Ta3WMn4 [Pmmm] by r²SCAN → states at Fermi level with spin-orbit coupling 0.31 per eV per atom, cohesive energy with spin-orbit coupling 5.42 eV/atom
Co₂LaSb₂ [P4/nmm] by r²SCAN → states at Fermi level with spin-orbit coupling 0.61 per eV per atom
HgAgRbCl₅ [C2/c] by r2SCAN+rVV10 → states at Fermi level with spin-orbit coupling 0.07 per eV per atom
AuCo₂FeN [P4/mmm] by r²SCAN → states at Fermi level with spin-orbit coupling 0.54 per eV per atom